First-principles data

Q: What does r²SCAN molecular dynamics give for the recoil ejection of O from the surface of a-HfO2 with 6.7 OH nm⁻² (outward normal impulse on the oxygen atom, bound to the surface via 3 hafnium neighbors and recessed 3.17 Å from the highest atom, recoil energy 12.65 eV, one trajectory in a 1.19 nm² cell at 0 K) (remark: a learned potential made the glass)?
A: The height gained by the oxygen atom after 4.44 fs is 0.54 Å, the height gained by the oxygen atom after 9.31 fs is 1.07 Å, the height gained by the oxygen atom after 14.03 fs is 1.51 Å, the height gained by the oxygen atom after 20.72 fs is 2.04 Å, the height gained by the oxygen atom after 28.37 fs is 2.57 Å and the height gained by the oxygen atom after 35.28 fs is 3.01 Å.

Q: What does r²SCAN molecular dynamics give for the recoil ejection of O from the surface of bare bixbyite Y2O3(111) (PKA: outermost O with 3 O–Y bonds to the surface, E_PKA = 10.19 eV, direction: outward normal, cell: 1.94 nm², temperature: 0 K, one trajectory)?
A: The height gained by the oxygen atom after 55.73 fs is 3.54 Å and the height gained by the oxygen atom after 69.08 fs is 4.06 Å.